DFT results

Formula  Symmetry  Case  Theory  Density of electronic states g(E) within roughly 0.4 eV on either side of the Fermi level [states/eV per atom]  Pair association energy (negative favors association) [eV]
CaPd7Ta8  No. 8  close pair  GGA-PBEsol  0.757  -0.350